Calculated properties

Within optB88-vdW//rev-vdW-DF2, surface decomposition of C₂H₅* to CH₃CH* + H* on the Si termination of CoSi₂(111) (remark: not checked against measurements) is found to have a reaction energy for separately adsorbed reactants and products of 0.38 eV. The reaction O-H* + Hf(NMe2)4 → O-Hf(NMe2)3* + HNMe2 (Hf(NMe2)4 = tetrakis(dimethylamido)hafnium) at a full inhibitor layer of 2,2,6,6-tetramethyl-3,5-heptanedione (enol) (bound by Hthd + OH* → C11H19O2* + H2O; 1.4 per nm²), less one molecule per cell, on a-SiO₂ (4.1 OH/nm²) (1.45 nm² cell) was studied in optB88-vdW//r2SCAN+rVV10 (remark: not checked against measurements; one patch of a glass that a learned potential made; other bonds change too; the slab has a lower form), where its energy of the adsorbed products relative to the separated reactants equals -3.78 eV and its overall energy change of reaction from isolated reactants to isolated products equals -1.82 eV. Within rev-vdW-DF2, the reaction SiCl3F* → SiCl3* + F* on Si-terminated Mo3Si(110) (remark: not checked against measurements) is found to have a reaction energy for separately adsorbed reactants and products of -0.88 eV. breakdown of SiH(CH₃)₂ already adsorbed on ruthenium (0001) into SiHCH₃* and CH₃* was studied in r2SCAN+rVV10//rev-vdW-DF2 (remark: not checked against measurements; a bond is so stretched that an adsorbate may be little more than its pieces), where its reaction energy for separately adsorbed reactants and products equals -0.53 eV. Within RPBE//r2SCAN+rVV10, the reaction HfCl3* → HfCl2* + Cl* (further dissociation; following HfCl4 → HfCl3* + Cl*; the grafted Hf is bonded to three O of the surface) on adsorbate-free amorphous InGaZnO₄ (1.16 nm² cell) (remark: not checked against measurements; one patch of a glass that a learned potential made; other bonds change too) is found to have a reaction energy of 0.17 eV. Within rev-vdW-DF2, the reaction IrCp(CO)2* → Ir(CO)2* + (Cp)* on Ir(211) (remark: this method puts whole depositions too far uphill; a pose with a barely broken bond is lower) is found to have a reaction energy for separately adsorbed reactants and products of -0.81 eV. Within optB88-vdW//rev-vdW-DF2, the ScSi(010) surface reaction cyclo[C(CH₃)(SiCl₂)CHCHCHCH](ad) → cyclo[C(CH₃)(SiCl)CHCHCHCH](ad) + Cl(ad) (Sc/Si-terminated, axis convention c < a < b) (remark: not checked against measurements; the program warned about an electronic state) is found to have a reaction energy for separately adsorbed reactants and products of 0.20 eV. SiClCH₂CHCH₂* → CH₂CHCH₂* + SiCl* on Ni/Si-terminated NiSi(111) was studied in rev-vdW-DF2 (remark: not checked against measurements; the surface itself rearranges), where its reaction energy for separately adsorbed reactants and products equals -0.71 eV. the surface step AlH(CH₃)₂Cl* + RhCl₂* → AlH(CH₃)Cl* + Rh(CH₃)Cl₂* on the Al/Rh-terminated (110) face of RhAl was studied in r2SCAN+rVV10//rev-vdW-DF2 (remark: this method puts whole depositions too far uphill; a bond is so stretched that an adsorbate may be little more than its pieces), where its reaction energy for separately adsorbed reactants and products equals 0.19 eV. Within rev-vdW-DF2, Al(CH₃)₂(a) + MoO₂Cl₂(a) → Al(CH₃)₂Cl(a) + MoO₂Cl(a) on a Mo(111) surface (remark: this method puts whole depositions too far uphill) is found to have a reaction energy for separately adsorbed reactants and products of -0.56 eV. surface decomposition of CHNH* to CNH* + H* on the Al termination of Al₃Ta(110) was studied in r2SCAN+rVV10//rev-vdW-DF2 (remark: not checked against measurements), where its reaction energy for separately adsorbed reactants and products equals 1.05 eV. The etch step (*Si)2(*SiBr)SiBr + H(g) → Si-H-Si, with the radical bridging the two atoms whose bond has parted (H• breaking the Si-Si dimer bond) on Si(100)(2×1)-Br, one Br atop each dimer atom (1.18 nm² cell) was studied in HSE06-D3(BJ)//r2SCAN+rVV10 (remark: not checked against measurements; its electronic state is in doubt), where its reaction energy relative to the separated reactants equals -0.69 eV. Within r2SCAN+rVV10, the reaction N-H* + HfCl4 → N-HfCl3* + HCl (first ligand exchange) on θ-TaN(0001), with a full layer of NH in the places of the next N (0.89 nm² cell) (remark: not checked against measurements) is found to have a reaction energy after desorption of the gaseous product, relative to the separated reactants of -1.19 eV. the reaction WHCp2* → WCp2* + H* on W(110) was studied in RPBE//rev-vdW-DF2 (remark: this method puts whole depositions too far uphill), where its reaction energy for separately adsorbed reactants and products equals -0.13 eV. The reaction MoO2Br2 → MoO2Br2* (in which the surface's Si-N bond parts) at a full inhibitor layer of acetylacetone (enol) (bound by Hacac + NH2* → C5H7O2* + NH3; 3.4 per nm²), less one molecule per cell, on NH₂/NH-terminated amorphous Si₃N₄ (4.3 NH₂/nm², 4.3 NH/nm²) (1.16 nm² cell) was studied in optB88-vdW//r2SCAN+rVV10 (remark: not checked against measurements; its edge-sharing tetrahedra may be unusually reactive; one patch of a glass that a learned potential made; the slab has a lower form), where its energy of the adsorbed products relative to the separated reactants equals -1.08 eV. the reaction Ru(CH3C(O)CC(CH3)O)(acac)* → Ru(acac)* + CH3C(O)CC(CH3)O* on Al-terminated RuAl(100) (acac: acetylacetonate) was studied in r2SCAN+rVV10//rev-vdW-DF2 (remark: this method puts whole depositions too far uphill), where its reaction energy for separately adsorbed reactants and products equals 0.70 eV.